Calculated properties

the Σ13 (31-40)[0001] symmetric tilt grain boundary in AlB2-type TiB2 was studied in r2SCAN meta-GGA, where its d_min(B-B) equals 1.67 Å, its d_min(B-Ti) equals 2.20 Å and its d_min(Ti-Ti) equals 2.72 Å.